Simulation summary

fcc Cu with interstitial N at its Σ5 (210)[001] symmetric tilt grain boundary, 30-site bicrystal, 3.6 Å wide at its narrowest, GBs every 12 Å, one N atom per 0.14 nm² of GB, strained along the GB normal at 0 K with lateral lattice constants fixed, ε = 0 at the pristine bicrystal length, positive = tensile; DFT (r2SCAN); σ_nn(ε = 0%) -7.6 GPa; σ_nn(ε = 3%) -0.7 GPa; σ_nn(ε = 6%) 5.0 GPa; σ_nn(ε = 9%) 9.5 GPa; σ_nn(ε = 10.5%) 11.0 GPa; σ_nn(ε = 11.25%) 11.7 GPa
perfect crystal of hcp Ru, tension normal to (213̄0) at 0 K, lateral lattice fixed, no shear, smallest cell so no slip is possible, tensile stress positive; DFT (PBEsol); σ_nn(ε = 18%) 48.0 GPa; σ_nn(ε = 19.5%) 48.1 GPa; σ_nn(ε = 20.25%) 48.0 GPa; σ_nn(ε = 21%) 47.9 GPa; σ_nn(ε = 24%) 46.7 GPa; σ_nn(ε = 27%) 45.1 GPa
Σ11 (332)[1-10] symmetric tilt grain boundary in bcc Mo, laterally clamped tension normal to the boundary at 0 K, bicrystal with 38 sites, least width 4.5 Å, boundary spacing 13 Å, 450 eV energy cutoff, clean bicrystal length as gauge length, tension counted positive; DFT (r2SCAN); σ_nn(ε = 0%) -0.4 GPa; σ_nn(ε = 3%) 9.2 GPa; σ_nn(ε = 6%) 16.7 GPa; σ_nn(ε = 9%) 22.4 GPa; σ_nn(ε = 12%) 26.1 GPa; σ_nn(ε = 13.5%) 27.1 GPa